With DFT-r2SCAN, we obtain for a Ga atom (bonded to 4 O; 3.57 Å from the defect) at an O vacancy holding one H (charge -1; as H on metal; the missing O was bonded to 2 Ga and 1 Zn; nearest metals Ga at 1.8 Å, Zn at 2.0 Å, Ga at 2.4 Å, Zn at 2.5 Å and Zn at 3.1 Å) in amorphous In-Ga-Zn-O (In:Ga:Zn = 1:3:6) (remark: such values missed their lab check; a learned potential made the glass; it may ionize in a larger cell; metals trap two of the electrons, and in HSE06 such forms are almost never as stable as charge +1) a quadrupole coupling C_Q of ⁷¹Ga of 10.5 MHz and a field-gradient asymmetry η of 0.32.

Calculations on the Cl interstitial (Cl_{i}) in AlCo (Pm-3m) (energetically preferred site, Cl with 4 Co and 2 Al neighbors, referenced to Cl2 gas) with RPBE on rescaled r²SCAN geometries (remark: not checked against measurements; run without spin, though r2SCAN would give the crystal moments; the small cell strains the interstitial, raising its energy) yield a solution energy (without zero-point energy) of 7.03 eV and a solution energy (with zero-point energy from r2SCAN) of 7.09 eV.